{"compound": "Rh2Si", "space_group": "Pnma", "system": "stoichiometric compound", "method": "RPBE + transition-state theory with r2SCAN vibrations", "remark": "the same calculation in r2SCAN missed its lab check on diffusion in compounds; a lower path may exist", "Arrhenius activation energy of the b-axis net-transport diffusion coefficient (not the tracer one) of Rh at 300 °C [eV]": 2.17, "base-10 logarithm of the net-transport diffusion coefficient of rhodium along [010], as distinct from its tracer value, in cm²/s at 100 °C": -30.8, "base-10 logarithm of the net-transport diffusion coefficient of rhodium along [010], as distinct from its tracer value, in cm²/s at 300 °C": -20.6, "base-10 logarithm of the net-transport diffusion coefficient of rhodium along [010], as distinct from its tracer value, in cm²/s at 400 °C": -17.7}
{"compound": "rutile TiO2/ZrO2 (001) superlattice", "system": "3 and 3 cation planes in turn, stress-free, space group Amm2, the ideal rutile cell's axes a ≤ b, single domain at 0 K and fixed strain", "method": "DFT (PBEsol)", "remark": "the same calculation in r2SCAN+rVV10 missed its lab check; the cell is polar, so this may be a frozen ferroelectric's response; undoped rutile TiO2 comes out much too soft", "relative permittivity perpendicular to the layers, evaluated between ±1 MV/cm": 84.7, "out-of-plane ΔP at E = 1 MV/cm [μC/cm2]": 7.41, "volumetric energy density on charging to 1 MV cm⁻¹ perpendicular to the layer planes [J/cm³]": 3.68}
{"compound": "unimolecular decomposition of RhOBr2(g) to RhOBr(g) and Br(g)", "method": "CCSD(T)//ωB97X-D3(BJ)", "remark": "not checked against measurements; some of this molecule's thresholds have a large triples correction", "bond dissociation energy at 0 K [eV]": 2.46}
{"compound": "amorphous InGaZnO4 of low density (4.75 g/cm³)", "system": "In atom (bonded to 5 O at 2.11 to 2.24 Å), defect-free, quenched sample 8", "method": "LAK on r2SCAN geometries", "remark": "such values missed their lab check, which had only other elements; a learned potential made the glass", "¹¹⁵In NQCC (C_Q) [MHz]": 204}
{"compound": "clean Si-Co-Si trilayer-terminated CoSi2(111)", "system": "O atom (bonded to C and Si, and to Si of the surface; one of 3 alike) of intact adsorbed Si(OEt)4, adsorbed at a surface density of 0.91 × 10¹⁴ per cm²", "method": "RPBE ΔSCF on r2SCAN+rVV10 geometries", "remark": "its lab check passed, but had no case like this", "EB(O 1s) (EF = 0, calibrated to one experimental line) [eV]": 532.61}
{"compound": "the Ni vacancy on Al/Ni-terminated D513 Ni2Al3(11-20)", "system": "ideal cut", "method": "r2SCAN + transition-state theory with r2SCAN vibrations", "remark": "this method missed its lab check on pure metals' adatoms; a lower path may exist; this ideal face wouldn't be stable in equilibrium", "log10 of the defect diffusivity along [001] in cm²/s at 300 °C": -19.0, "lg(δD) for surface mass transport parallel to [001], δD in cm³/s, T = 100 °C, stoichiometric crystal": -39.9, "lg(δD) for surface mass transport parallel to [001], δD in cm³/s, T = 300 °C, stoichiometric crystal": -29.1, "lg(δD) for surface mass transport parallel to [001], δD in cm³/s, T = 400 °C, stoichiometric crystal": -26.1}
{"compound": "a free-standing (112) film of 6 cation layers cut from anatase (I41/amd) TiO2", "system": "with 1 × (3 O replaced by 2 N) on each face per 29 Å² cell", "method": "r2SCAN+rVV10", "remark": "not checked against measurements", "effective CN in cation plane 1, numbered from the surface inward and averaged over both faces": 3.9, "effective CN in cation plane 2, numbered from the surface inward and averaged over both faces": 5.7, "effective CN in cation plane 3, numbered from the surface inward and averaged over both faces": 5.9}
{"compound": "Si2H6 on Si-terminated C54-TiSi2(111)", "method": "rev-vdW-DF2", "remark": "some starts fell apart, so it may be short-lived", "vibrational zero-point energy change accompanying adsorption [eV]": -0.02, "sum of net atomic Bader charges over the adsorbate [e]": -0.43, "ΔΦ upon adsorption (1 adsorbate per 1.36 nm²) [eV]": 0.05, "top harmonic vibrational frequency of the adsorbed species [cm^-1]": 2140}
{"compound": "•Ga≡N3 defect near the interface of Si3N4 on polar-face Al0.25Ga0.75N", "system": "0.6 Å into the Al0.25Ga0.75N from interface 1, the metal face, (0001), of Al0.25Ga0.75N against Si3N4, total charge 0, reaction: Ga• + H2O → Ga-OH + H", "method": "RPBE", "remark": "one path at one site in one model; the bonds that change differ from those named; a higher saddle may be missing; not checked against measurements", "relative energy of the transition state (zero: separated neutral dangling bond and H2O gas molecule) [eV]": 1.56}
{"compound": "a-Si3N4 with 4.3 NH2/nm² and 4.3 NH/nm²", "system": "reaction N-H* + Mo(NtBu)2(NMe2)2 → N-Mo(NtBu)2(NMe2)* + HNMe2 (Mo(NtBu)2(NMe2)2 = bis(tert-butylimido)bis(dimethylamido)molybdenum) at a full inhibitor layer of acetic acid (bound by AcOH + NH2* → C2H3O2* + NH3; 4.3 per nm²), cell footprint 1.16 nm², gas pressure set to 10 Pa", "method": "transition-state theory on rev-vdW-DF2//r2SCAN+rVV10", "remark": "not checked against measurements; an unconfirmed saddle; crowded by its periodic images; its edge-sharing tetrahedra may be unusually reactive; one patch of a glass that a learned potential made; the slab has a lower form; with estimated vibrations", "log10(r_net / s⁻¹) per site at 150 °C, competing reactions neglected": -23.7, "log10(r_net / s⁻¹) per site at 250 °C, competing reactions neglected": -20.2, "log10(r_net / s⁻¹) per site at 350 °C, competing reactions neglected": -17.8}
{"compound": "amorphous SiO2 with 4.1 OH groups/nm²", "system": "O atom (in a molecule with no bond to the surface; bonded to C; accepting an H bond from O) of intact adsorbed CF3COOH, adsorbed at a surface density of 0.69 × 10¹⁴ per cm²", "method": "HSE06 ΔSCF on r2SCAN+rVV10 geometries", "remark": "its lab check passed, but had no case like this; one small patch, and a learned potential made the glass; the surface is metastable, as it has a lower form", "binding energy Eb of the oxygen 1s level with respect to the vacuum level of the surface without adsorbates (calibrated to one measured line) [eV]": 538.78, "O 1s relative binding energy (substrate line set to zero) [eV]": 0.61}
{"compound": "the aqueous cleavage of the B-O bond of BF2-OSi(OH)3 (a cluster model of borosilicate glass) by HF with H3O⁺", "system": "3 further explicit waters, etchant at 1 mol/L, its parts already together, associative path", "method": "LC-ωPBE-D3(BJ)/SMD//B3LYP-D4", "remark": "this method missed its lab check; the change with temperature is unreliable; rough, as its top isn't a saddle", "log10 of the Eyring rate constant per bond (s⁻¹) at 80 °C and 1 M preassociated etchant": 3.4}
{"compound": "hydroxyl-covered monoclinic ZrO2(-111) with a bridging OH density of 4.5 × 10¹⁴ cm⁻²", "system": "surface Zr atom (bonded to 8 O; 1.9 Å below the adsorbate-free surface's top heavy atom) beside reacted B2H6 (rearranged), adsorbed at a surface density of 0.75 × 10¹⁴ per cm²", "method": "HSE06 ΔSCF on r2SCAN+rVV10 geometries", "remark": "its lab check passed, but had no case like this; other products may be lower; less sure for a transition metal in a compound", "Zr 3d5/2 relative binding energy (substrate line set to zero) [eV]": 0.23}
{"compound": "gas-phase dissociative electron attachment e⁻ + CuMe → Cu + CH3⁻", "method": "B2GP-PLYP-D3(BJ)//ωB97X-D3(BJ)", "remark": "not checked against measurements", "0 K thermochemical limit for the reaction [eV]": 2.43}
{"compound": "β-Ga2O3", "space_group": "C2/m", "system": "Mg on Ga's site next to a vacancy of O, charge 0, spin 1/2, on the O site with 3 Ga at a mean 1.91 Å and the Ga site with 6 O at a mean 2.00 Å, about C1 symmetry, nucleus: O with 3 Ga at 1.85 to 1.91 Å, 3.47 Å from the atom with the most spin", "method": "HSE06 hybrid DFT", "remark": "this charge is never the stable one", "¹⁷O isotropic hyperfine coupling constant [MHz]": -16.7, "¹⁷O dipolar hyperfine coupling T (A∥ = a_iso + 2T) [MHz]": -2.07, "CQ(¹⁷O) [MHz]": 6.93, "nuclear quadrupole coupling asymmetry η": 0.19, "spin density integrated over the atom's Voronoi cell [electrons]": 0.019, "s-orbital spin population in the atom's PAW sphere [electrons]": 0.002}
{"compound": "bare Ru(0001) surface", "system": "pinacolborane adsorbed, cell footprint 1.01 nm², gas pressure set to 10 Pa", "method": "transition-state theory on r2SCAN+rVV10", "lg θeq for molecular adsorption at 250 °C, with no reactions considered": -5.7}
{"compound": "one Ni atom on free-standing monolayer h-BN with a four-atom hole (one N and its three neighbours) whose 6 rim atoms are replaced by O", "method": "RPBE on r2SCAN+rVV10 geometries", "remark": "not checked against measurements", "Eb for penetration through the sheet, from the landing site [eV]": 0.62}
{"compound": "reaction cyclo[CCCHCHCH]* → CCHCHCHC* on Al-terminated γ-TiAl(110)", "method": "harmonic transition-state theory on optB88-vdW//rev-vdW-DF2", "remark": "the same calculation in rev-vdW-DF2 missed its lab check on barriers", "base-10 logarithm of the forward reaction rate constant in s⁻¹ at 200 °C": 11.0, "base-10 logarithm of the forward reaction rate constant in s⁻¹ at 300 °C": 11.3, "base-10 logarithm of the forward reaction rate constant in s⁻¹ at 400 °C": 11.6, "lg(k_rev/s⁻¹) at 300 °C": 6.2}
{"compound": "Hf0.5Zr0.5O2 (polar orthorhombic, No. 29) doped with Nb on 12.5% of cation sites and N on 6.25% of anion sites", "system": "fully relaxed Hf14Zr14Nb4O60N4 supercell, one special quasi-random structure", "method": "DFT (PBEsol)", "direction-averaged clamped-strain static permittivity": 26.9, "static dielectric tensor component ε11 at fixed strain, with 1 along the long axis a": 23.3, "b-axis static k value at fixed strain": 29.2, "static dielectric tensor component ε33 at fixed strain, with 3 along the polar axis c": 28.1}
{"compound": "gas-phase dissociative electron attachment e⁻ + SnCl(NMe2) → SnCl⁻ + NMe2", "method": "r2SCAN-D4//ωB97X-D3(BJ)", "remark": "not checked against measurements", "0 K thermochemical limit for the reaction [eV]": 1.18}
{"compound": "amorphous indium-gallium oxide (1:2 In:Ga)", "system": "O atom (neighbours Ga at 1.82 Å (which has 4 O), In at 2.13 Å (5 O), In at 2.15 Å (6 O)), melt-quench model no. 2, without defects", "method": "LAK ΔSCF on r2SCAN geometries", "remark": "not checked against measurements; a learned potential made the glass", "O 1s core-level shift (CLS) from the mean O binding energy in the pristine film [eV]": -0.17}
{"compound": "gas-phase ion-pair formation e⁻ + nOctSH → CH3CH2CH2CH2CH2CH2CH2⁺ (rearranged) + CH2SH⁻ + e⁻", "system": "parent molecule: 1-octanethiol", "method": "ωB97M-V//ωB97X-D3(BJ)", "remark": "not checked against measurements", "0 K thermochemical limit for the reaction [eV]": 9.71}
{"compound": "Mg-Ta co-doped wurtzite AlN with 8.33% Mg and 4.17% Ta on the cation sites", "system": "fully relaxed Al42Mg4Ta2N48 supercell, one special quasi-random structure", "method": "r2SCAN+rVV10", "static relative permittivity εr normal to c at constant strain": 8.12, "static relative permittivity εr along c at constant strain": 9.80}
{"compound": "reaction Ti(cyclo[CCHCHCHCH])Cl3* → TiCl3* + cyclo[CCHCHCHCH]* on Al3Ti(110)", "method": "non-spin-polarized r2SCAN+rVV10//rev-vdW-DF2 in VASP", "remark": "the same calculation in rev-vdW-DF2 missed its lab check; these minima needn't be the lowest", "forward energy barrier measured from the nearest reactant-side minimum along the reaction path [eV]": 0.703, "activation energy for the back reaction from the local minimum just after the saddle point [eV]": 0.017}
{"compound": "the gas-phase ion-pair formation e⁻ + InCl2I → InClI⁺ + Cl⁻ + e⁻", "method": "PBE0-D3(BJ)//ωB97X-D3(BJ)", "remark": "not checked against measurements", "0 K thermochemical limit for the reaction [eV]": 7.78}
{"compound": "CH2CCCHCH2CHC(a) → CCHCH2CHC(a) + CH2C(a) on the iridium (111) surface", "method": "RPBE//rev-vdW-DF2", "remark": "not checked against measurements", "reaction energy for separately adsorbed reactants and products [eV]": -1.00}
{"compound": "AlN (wurtzite), Sc content 25% of cation sites", "system": "(0001) film, +2% biaxial strain, Al36Sc12N48 SQS cell, homogeneous polarization switching via the h-BN-like structure", "method": "r2SCAN+rVV10", "V/N_cation at the transition state [Å³]": 20.43, "c/a at the transition state": 1.332, "calculated VBM–CBM gap (at the transition state) [eV]": 2.0}
{"compound": "amorphous In-Zn oxide (In:Zn = 1:3)", "system": "Zn atom (bonded to 4 O; 2.79 Å from the defect) at an O vacancy holding one H (charge -1; as H on metal; the missing O was bonded to 1 In and 3 Zn; nearest metals Zn at 1.5 Å, Zn at 2.0 Å, Zn at 2.1 Å, In at 2.1 Å and In at 3.5 Å)", "method": "r2SCAN meta-GGA", "remark": "not checked against measurements; a learned potential made the glass; it may ionize in a larger cell; metals trap two of the electrons, and in HSE06 such forms are almost never as stable as charge +1; without the cell's charged background, about 0.2 eV higher per unit of positive charge; with the core hole its sign may differ", "initial-state Zn 1s core-level binding energy shift relative to the Zn average in the defect-free film [eV]": 0.37, "initial-state contribution to the Zn 1s binding energy shift, referenced to the same atom with no defect present [eV]": 0.13}
{"compound": "gallium mononitride", "system": "point defect Co_Ga, charge 0, spin 2, about Cs symmetry, nucleus: N with 3 Ga at 1.94 to 1.95 Å and 1 Co at 1.96 Å, 1.96 Å from the atom with the most spin, mean of 3 alike", "method": "r2SCAN on HSE06 geometries", "remark": "in a test radical the isotropic part was over 25% off the all-electron value", "¹⁴N Fermi contact hyperfine constant [MHz]": 8.47, "¹⁴N dipolar HFCC A_dip (A∥ = A_iso + 2A_dip) [MHz]": 1.58}
{"compound": "a-Al2O3-coated a-InGaZnO4", "system": "O atom (bonded to 1 Ga at 1.85 Å and 2 Zn at 1.90 to 1.95 Å; 4.6 Å from the defect's centre; 1.7 Å into the amorphous InGaZnO4 from the interface) at an O vacancy with added N (charge -1; 2.5 Å into the amorphous InGaZnO4 from the interface) in a stack", "method": "HSE06 hybrid DFT", "remark": "one small model of the interface; includes a wider rearrangement of the stack", "ground-state intrinsic atomic orbital charge q_IAO of O [e]": -1.13}
{"compound": "a free-standing (111) film of 5 cation layers cut from cubic (fluorite, Fm-3m) CeO2", "system": "with 1 × (O replaced by 2 F) on each face per 51 Å² cell", "method": "one-shot HSE06 on r2SCAN+rVV10 orbitals and geometries", "remark": "not checked against measurements; one-shot gaps come out too wide in this compound; the k-mesh can miss a band edge", "E_vac − E_CBM(bulk) averaged over both faces [eV]": 3.93}
{"compound": "trinickel aluminide", "space_group": "Pm-3m", "system": "chlorine diffusing interstitially, p(HCl) = p(H2) = 1 bar, assuming a dilute solution and no compound formation", "method": "PBEsol + harmonic transition-state theory on rescaled r2SCAN geometries and vibrations", "remark": "not checked against measurements; run without spin, though r2SCAN would give the crystal moments; the small cell strains the interstitial, raising its energy; the small cell strains the saddle, raising its energy", "base-10 logarithm of the permeability in atoms per meter per second at 100 °C": -62.0, "base-10 logarithm of the permeability in atoms per meter per second at 400 °C": -26.7, "base-10 logarithm of the permeability in atoms per meter per second at 800 °C": -10.3}